Computed values

compound & case & theory & remark & result \\
\hline
bare Mo(110) & C atom (bonded to O and 2 C, and to 2 Mo of the surface) of intact adsorbed acetylacetone (enol), coverage 0.89 per nm² & RPBE ΔSCF on r2SCAN+rVV10 geometries & not checked against measurements & core-level C 1s binding-energy shift (relative to C bonded to O and 2 C in gaseous Hacac, 1.31, 1.38 and 1.49 Å from its heavy neighbours, after adding the adsorbate-free surface's work function) -2.08 eV \\
(101)-oriented α-cristobalite SiO$_2$ with a single-silanol surface concentration of 4.9 × 10¹⁴ cm⁻² & C atom (in C11H24N3Zr; bonded to 3 H and N; one of 6 alike) of reacted ZrCp(NMe2)3 (turned into C11H24N3Zr (with H from the slab, on O)), surface concentration Γ = 0.61 nm⁻² & r2SCAN ΔSCF on r2SCAN+rVV10 geometries & not checked against measurements; other products may be lower & carbon 1s binding energy minus that of carbon bonded to 3 hydrogen atoms and one nitrogen atom in gaseous ZrCp(NMe2)3 0.44 eV; initial-state part of the C 1s shift (relative to C bonded to 3 H and N in gaseous ZrCp(NMe2)3) 1.05 eV; final-state (screening) part of the C 1s shift (relative to C bonded to 3 H and N in gaseous ZrCp(NMe2)3) -0.61 eV \\
clean Ru(0001) & C atom (bonded to 3 H and Si; one of 6 alike) of intact adsorbed SiMe3(NHSiMe3), surface concentration Γ = 0.99 nm⁻² & PBEsol ΔSCF on r2SCAN+rVV10 geometries & not checked against measurements; at best metastable, as a reacted form is lower; the hole is probably overscreened in this small cell; a charge-transfer final state, so the main line may lie higher & core-level C 1s binding-energy shift (relative to C bonded to 3 H and Si in gaseous SiMe3(NHSiMe3), after adding the adsorbate-free surface's work function) 0.14 eV \\
Si & nearest-neighbor C$_\text{Si}$–N$_\text{i}$ pair, charge -1, atom: C with 4 Si at 1.94 to 2.02 Å, part of the defect & r2SCAN ΔSCF & such values missed their lab check; one k-point can split like atoms by about 0.3 eV & C 1s XPS chemical shift vs. C on the Si site (q = 0) -0.74 eV; C 1s BE shift due to initial-state effects, relative to the C-on-Si defect at q = 0 -0.82 eV; final-state component of the C 1s CLS (vs. C_Si with q = 0) 0.08 eV \\
OH-terminated m-HfO$_2$($\bar{1}$11) (terminal OH: 2.3 nm⁻², bridging OH: 2.3 nm⁻²) & C atom (in C5H5Hf; bonded to H, 2 C and Hf; one of 5 alike) of the adsorbed product of the step O-H* + (O)2Hf(C5H5)(NMe2)* → (O)3Hf(C5H5)* + HNMe2 (earlier: HfCp(NMe2)3 binds at O-H and loses NMe2 as HNMe2, then the grafted group loses NMe2 as HNMe2 to another O-H), surface concentration Γ = 0.76 nm⁻² & PBEsol ΔSCF on r2SCAN+rVV10 geometries & not checked against measurements; the product may have lower forms & C 1s core-level shift with respect to C bound to H, 2 C and Hf in gas-phase CpHf(NMe2)3 0.15 eV \\
bare α-Al2O3(0001) & C atom (bonded to 2 H, C and Ga, and to Al of the surface) of intact adsorbed GaEt3, coverage 0.73 per nm² & PBEsol ΔSCF on r2SCAN+rVV10 geometries & not checked against measurements; at best metastable, as a reacted form is lower & core-level C 1s binding-energy shift (relative to C bonded to 2 H, C and Ga in gaseous GaEt3) -0.15 eV \\
β-Si$_3$N$_4$(0001) slab terminated by 6.0 NH$_2$ and 6.0 NH per square nanometer of surface & C atom (in C5H7O2, which has no bond to the surface; bonded to 3 H and C; one of 2 alike) of reacted acetylacetone (enol) (split into C5H7O2 (with no bond to the surface) and H (on N)), surface concentration Γ = 0.67 nm⁻² & PBEsol ΔSCF on r2SCAN+rVV10 geometries & not checked against measurements; other products may be lower & C 1s core-level shift with respect to C bound to 3 H and one C in gas-phase acetylacetone, 1.49 Å from its non-hydrogen neighbour -2.28 eV \\
hydroxylated monoclinic ZrO$_2$ ($\bar{1}$11) facet with 4.5 μ-OH groups per nm² & C atom (in C9H24HfN3; bonded to 3 H and N; one of 3 alike) of the adsorbed product of the step O-H* + Hf(NEtMe)4 → O-Hf(NEtMe)3* + HNEtMe, surface concentration Γ = 0.75 nm⁻² & HSE06 ΔSCF on r2SCAN+rVV10 geometries & not checked against measurements; the product may have lower forms & XPS chemical shift of C 1s referenced to C bonded to 3 H and one N in TEMAHf vapor -0.46 eV \\